Computed values

Q: What does BLYP+D3(BJ) give for Ba2 O6 Se1 Zn1 [Fm-3m]?
A: The formation energy is -1.9 eV/atom.